With r2SCAN with a full core hole, we obtain for an O atom (neighbours Ga at 1.81 Å (which has 4 O), Zn at 2.11 Å (4 O), In at 2.24 Å (4 O), In at 2.49 Å (5 O); 2.14 Å from the defect) at an O vacancy (charge +2; the missing O was bonded to 2 In and 1 Ga; nearest metals In at 2.2 Å, Ga at 2.3 Å, In at 2.4 Å, In at 3.3 Å and Ga at 3.6 Å) in amorphous InGaZnO4 of low density (5.53 g/cm³) (1 eV broadening, energy scale calibrated to ZnO's measured peak) (remark: such values missed their lab check; a learned potential made the glass) an E_onset (O K-edge, σ = 0.25 Mb) of 531.90 eV, a center of gravity of the O K-edge absorption from 528 to 548 eV of 538.21 eV, a position of the 1st of 5 absorption peaks at the O K edge of 533.3 eV, an O K-edge XAS peak position (peak 2 of 5) of 534.8 eV, an energy of the 3rd of 5 peaks in the O K-edge XAS spectrum of 538.1 eV and an O K-edge XAS peak position (4th of 5 peaks) of 543.1 eV. Calculations on an O atom (of a hydroxyl; neighbours Zn at 2.01 Å (which has 4 O), In at 2.10 Å (5 O), In at 2.54 Å (6 O); H at 0.997 Å; 1.0 Å from the defect) at interstitial H (charge +1; as a hydroxyl; nearest metals Zn at 2.3 Å, Zn at 2.5 Å, In at 2.8 Å, In at 2.8 Å and In at 3.0 Å) in amorphous In-Zn oxide (In:Zn = 1:3) (1 eV broadening, energy scale calibrated to ZnO's measured peak) with r2SCAN with half a core hole (remark: such values missed their lab check; a learned potential made the glass; includes a lasting rearrangement of the glass) yield an E_onset (O K-edge, σ = 0.25 Mb) of 533.01 eV, a center of gravity of the O K-edge absorption from 528 to 548 eV of 540.03 eV, a position of the 1st of 4 absorption peaks at the O K edge of 534.8 eV, an O K-edge XAS peak position (peak 2 of 4) of 537.7 eV, an energy of the 3rd of 4 peaks in the O K-edge XAS spectrum of 539.5 eV and an O K-edge XAS peak position (4th of 4 peaks) of 541.9 eV. With LAK with a full core hole on r2SCAN geometries, we obtain for an O atom (of a hydroxyl; neighbours In at 2.17 Å (which has 6 O), In at 2.20 Å (6 O), In at 2.44 Å (6 O); H at 1.020 Å; 1.02 Å from the defect) at interstitial H (charge +1; as a hydroxyl; nearest metals In at 2.5 Å, In at 2.6 Å, In at 2.8 Å, Ga at 2.8 Å and In at 3.1 Å) in indium gallium oxide (amorphous, 2 In per 1 Ga) (broadening of 1 eV, energy axis shifted so the ZnO peak matches experiment) (remark: such values missed their lab check; a learned potential made the glass) an E_onset (O K-edge, σ = 0.25 Mb) of 533.16 eV, a center of gravity of the O K-edge absorption from 528 to 548 eV of 539.23 eV, a position of the 1st of 2 absorption peaks at the O K edge of 534.8 eV and an O K-edge XAS peak position (peak 2 of 2) of 539.8 eV. Calculations on an O atom (neighbours Ga at 1.87 Å (which has 4 O), Ga at 1.87 Å (4 O), Ga at 1.92 Å (4 O)) in amorphous In-Ga-Zn-O (In:Ga:Zn = 2:3:1) (quenched sample no. 8, free of defects, convolved with a 1 eV broadening function, energies calibrated on the observed peak of ZnO) with r2SCAN with a full core hole (remark: such values missed their lab check; a learned potential made the glass) yield an E_onset (O K-edge, σ = 0.25 Mb) of 533.12 eV, a center of gravity of the O K-edge absorption from 528 to 548 eV of 538.84 eV, a position of the 1st of 3 absorption peaks at the O K edge of 535.7 eV, an O K-edge XAS peak position (peak 2 of 3) of 540.1 eV and an energy of the 3rd of 3 peaks in the O K-edge XAS spectrum of 542.5 eV.